Computed values

Boltzmann equation in PET-MAD, on a structure that the potential relaxed and DFT didn't run on Ga2ZnSiN4 (I-42m), temperature: 300 finished: relative coherence contribution to the lattice thermal conductivity at 300 K (BTE, machine-learned potential) = 0.21 %, four-phonon scattering fraction for heat-carrying phonons at 300 K (BTE, MLIP) = 3.3 %, phonon mean free path at 50% cumulative lattice thermal conductivity at 300 K (BTE, machine-learning potential) = 378.8 nm, phonon thermal conductivity along a at 300 K from the BTE with MLIP force constants = 76.39 W m-1 K-1, BTE-calculated LTC along the b axis at 300 K using a machine-learning force field (MLFF) = 76.39 W m-1 K-1, c-axis lattice thermal conductivity at 300 K from the Boltzmann transport equation with a machine-learned potential = 69.89 W m-1 K-1
r2SCAN run on BiNa2SbSe4 (C2) finished: static dielectric constant = 39.3